Simulation summary

Q: What does r2SCAN and r2SCAN+rVV10 give for Ba2AlSbSe5 (Cmc21, no. 36) (remark: signs depend on the cell's orientation)?
A: The ionic Pockels coefficient r51 is -62.4 pm/V, the ionic Pockels coefficient r23 is -2.79 pm/V, the ionic Pockels coefficient r33 is -1.40 pm/V, the ionic Pockels coefficient r13 is -0.97 pm/V and the ionic Pockels coefficient r42 is 0.64 pm/V.